First-principles data

We ran ωB97M-V/C-PCM//B3LYP-D4 on the aqueous reaction with reactants HF and Si2H6 and products SiH2F(SiH3) and H2 (pure water as a continuum only, non-dissociated solutes at 1 mol/L) (remark: checked against only a few measurements) and found that its ΔrG(25 °C) is -85.2 kJ/mol.

We ran r²SCAN-D4/SMD//B3LYP-D4 on the aqueous reaction H2O2 + H10OSi5 (SMILES O[SiH]1[SiH2][SiH2][SiH2][SiH2]1) → H2O + H10O2Si5 (SMILES O[SiH]1O[SiH2][SiH2][SiH2][SiH2]1) (pure water as a continuum only, non-dissociated solutes at 1 mol/L) (remark: checked against only a few measurements) and found that its ΔrG(25 °C) is -512.8 kJ/mol.

When the aqueous reaction HF + Si(SiH3)2(OSiH3)2 → SiF(SiH3)(OSiH3)2 + SiH4 (undissociated molecules at 1 mol/L in pure water, no explicit solvent) is calculated with DLPNO-CCSD(T)/CBS//B3LYP-D4 plus ωB97M-V/SMD solvation (remark: checked against only a few measurements; the continuum hydrates HF too weakly), the ΔrG(25 °C) is -158.7 kJ/mol.

We ran ωB97M-V/SMD//B3LYP-D4 on the aqueous reaction CH3C(O)OOH + SiH(OH)(GeH3)2 → CH3COOH + SiH(OH)(GeH3)(OGeH3) (undissociated molecules at 1 mol/L in pure water, no explicit solvent) (remark: checked against only a few measurements) and found that its ΔrG(25 °C) is -459.0 kJ/mol and its Eel(products) − Eel(reactants) is -464.6 kJ/mol.